Crystal  Space group  System  measured  Method  Calculated direct gap E_g,dir [eV]
Hf2Sn3S6Se4  P3m1  external pressure of 3 GPa  -  rev-vdW-DF2  1.006
NaF2H  R-3m  -  -  HSE06@PBE  9.148
brookite TiO2  Pbca  -  band gap 3.0 eV (brookite)  HSE  3.799
HgB2GeO6  R-3  -0.75% biaxial strain parallel to (11-20)  -  LDA  2.441